First-principles data

Na<sub>2</sub>MnIn (space group F-43m, #216); r2SCANh; formation energy 0.0 eV per atom
ZnMo<sub>3</sub>S<sub>4</sub> (space group P1, #1); DFT (r2SCAN); density 5.62 g/cm³; energy above competing phases 12 meV/atom; cohesive energy 4.56 eV/atom
LaCrC<sub>2</sub> (space group Amm2, #38), double counting: fixed, kelvin: 600; PBEsol+DMFT at 600 K with a fixed double counting, paramagnetic; paramagnet's gap by DMFT 0.0 eV; mass enhancement by DMFT 3.2; electronic heat capacity coefficient γ by DMFT, per formula unit 31.3 mJ/(mol K²); lasting local moment by DMFT 1.7 μB; instantaneous local moment by DMFT 2.57 μB
RbCrICl<sub>2</sub> (space group Pc, #7); r2SCAN+U; theoretical least direct gap 0.61 eV
(ClOF<sub>3</sub>)<sub>2</sub>(Cl<sub>2</sub>) (space group P-1, #2); r2SCAN+rVV10; volume 17 Å³ per atom
rock-salt ThC (space group Fm-3m); DFT (r2SCAN); density 10.51 g/cm³; energy above competing phases -2 meV/atom; cohesive energy 7.19 eV/atom; states at Fermi level 0.40 per eV per atom [expt.: density 10.7 g/cm³, cohesive energy 7.35 eV per atom (cubic, atomization energy from thermochemical data at 298 K)]
ferrous titanate (FeTiO<sub>3</sub>) (space group Immm, #71); r2SCAN+U; density 4.87 g/cm³; energy above competing phases 117 meV/atom [expt.: FeTiO3 (ilmenite, R-3): density 4.79 g/cm³ (given as relative density)]
ordered Cs<sub>0.5</sub>Na<sub>0.5</sub>Sn (space group P2<sub>1</sub>/c, #14), spin-unpolarized; DFT (r2SCAN); formation energy -0.4 eV per atom
TiPdBe (space group Pnma, #62); DFT (r2SCAN); volume 13 Å³ per atom
gadolinium copper oxide (Gd<sub>2</sub>CuO<sub>4</sub>) (space group I4/mmm, #139); DFT (r2SCAN); net magnetic moment 0.0 μB per atom
Mn<sub>3</sub>FeN (space group P4/mmm, #123); DFT (r2SCAN); density 6.54 g/cm³; energy above competing phases 58 meV/atom; cohesive energy 4.07 eV/atom; states at Fermi level 0.49 per eV per atom
Al<sub>2</sub>W<sub>2</sub>O<sub>9</sub> (space group I4/m, #87); DFT (r2SCAN); volume 20 Å³ per atom